Crystal	Functional	Temperature of the DLTS peak [K]
C impurity in Al15Ga21N36	HSE06 level and multiphonon plus radiative capture, with detailed balance	595
Ba in Al3Ga33N36	HSE06 level and multiphonon plus radiative capture, with detailed balance	679